Task: estimate the DFT-r2SCAN result for an O atom (bonded to 3 In and 1 Zn; 2.93 Å from the defect) at an O vacancy holding one H (charge +1; as H on metal; the missing O was bonded to 2 In and 1 Ga; nearest metals Ga at 1.8 Å, In at 2.3 Å, In at 2.7 Å, Zn at 3.2 Å and In at 3.5 Å) in low-density amorphous InGaZnO4 (4.75 g/cm³) (remark: not checked against measurements; a learned potential made the glass; without the cell's charged background, about 0.2 eV higher per unit of positive charge; with the core hole its sign may differ).
Answer: initial-state oxygen 1s core-electron binding energy minus its mean value in the film without defects 0.32 eV and ΔE_B(O 1s, initial state) with respect to the same site in the defect-free cell 0.27 eV